{"compound": "KTiF2Cl2", "space_group": "No. 123", "system": "neutral potassium vacancy defect (Vac(K)), 24-atom cell", "method": "DFT (r2SCAN)", "spin polarization around the Fermi energy [%]": 98.64, "total spin moment ms of the cell [μ_B]": 3, "maximum site-projected spin moment [μ_B]": 0.591}
{"compound": "NiCu3Al2", "space_group": "No. 156", "system": "silicon-for-aluminum substitution (Si(Al)) (site 3 of 4), 25% Si", "method": "v2-sregTM", "spin polarization around the Fermi energy [%]": -12.66, "maximum site-projected spin moment [μ_B]": 0.401}
{"compound": "VSn2TaSe8", "space_group": "No. 10", "system": "tellurium-for-selenium substitution (Te(Se)) (next to 1 Sn and 2 Ta), 1 in 16", "method": "r²SCAN+D3(BJ)", "remark": "doubtful: the cells may differ in a second way, such as a distortion that only some of them made, so their differences needn't come from the stated change", "spin polarization around the Fermi energy [%]": 37.14, "total spin moment ms of the cell [μ_B]": 2.611, "maximum site-projected spin moment [μ_B]": 1.650}
{"compound": "CsVS2", "space_group": "No. 15", "method": "DFT (PBEsol)", "remark": "doubtful", "spin polarization around the Fermi energy [%]": -54.53}
{"compound": "CoAgCu5", "space_group": "No. 160", "system": "(11-20)-oriented surface, 6.5 Å film", "method": "DFT (r2SCAN)", "spin polarization around the Fermi energy [%]": -19.70, "maximum site-projected spin moment [μ_B]": 2.095}
{"compound": "MoV4SSe9", "space_group": "No. 160", "system": "neutral vanadium vacancy defect (Va(V)) (site 4 of 4), 45-atom cell", "method": "r²SCAN+D3(BJ)", "remark": "doubtful: the run may have ended in a false, metastable or unconverged electronic or spin state", "spin polarization around the Fermi energy [%]": -4.46, "total spin moment ms of the cell [μ_B]": 10.62}
{"compound": "SrLaNiO4", "space_group": "I4mm", "system": "(100) surface, 9.5 Å film", "method": "DFT (PBEsol)", "remark": "doubtful", "spin polarization around the Fermi energy [%]": -32.21}
{"compound": "MnGaGe", "space_group": "I4/mmm", "system": "(001) surface, 11.5 Å film", "method": "HSE12s", "remark": "doubtful", "spin polarization around the Fermi energy [%]": -29.90}